gray As (space group R-3m) by PBEsol → density 5.965 g/cm3, nearest-neighbor distance averaged over all atoms 2.537 Å, cell length a 3.788 Å, c 10.07 Å, average distance from the As site to its 3 nearest neighbors 2.537 Å; vs measured: density 5.73 g/cm³ (gray arsenic (α)), a = 3.76, c = 10.548 Å (trigonal)
MgAgN (space group #216) by PBE → density 5.760 g/cm3, nearest-neighbor distance averaged over all atoms 2.392 Å, cell length a 5.524 Å, average distance from the Ag site to its 4 nearest neighbors 2.392 Å